Compound  Symmetry  Case  Theory  Result
monoclinic PtPdSe3S  P21  under uniaxial strain of -1.5% in the [010] direction  rev-vdW-DF2  longest distance from Pd to its first shell of neighbours 2.454 Å; mean transverse strain 0.724 %
orthorhombic PdAuSn8  C222  under uniaxial strain of +1.5% in the [010] direction  DFT-LDA  longest distance from Pd to its first shell of neighbours 2.771 Å; mean transverse strain -0.506 %
orthorhombic Lu4PdGe8  Pmm2  pressure: 5 GPa  GGA-PBEsol  longest distance from Pd to its first shell of neighbours 2.492 Å; change in volume -4.910 %
PtPdTe2Se2  Pm  +1.2% uniaxial strain along [010]  GGA-PBEsol  longest distance from Pd to its first shell of neighbours 2.671 Å; mean transverse strain -0.432 %